1. Pt4SiGe3 (Pm): DFT (r2SCAN) mean separation ⟨d⟩ between silicon and its 8 closest neighbors 2.650 Å, mean separation ⟨d⟩ between germanium and its 8 closest neighbors 2.694 Å